r2SCAN meta-GGA run on Sn6Ir4La (I-42m, No. 121), tin-119 Mössbauer spectra finished: mean IS (vs. CaSnO3 or SnO2) = 1.73 mm/s
r2SCAN meta-GGA run on Ag2SrSiSeS3 (P1, No. 1) finished: elastic constant C11 = 74.2 GPa, elastic constant C12 = 44.1 GPa, elastic constant C13 = 30.7 GPa, elastic constant C22 = 94.1 GPa, elastic constant C23 = 35.5 GPa, elastic constant C33 = 62.6 GPa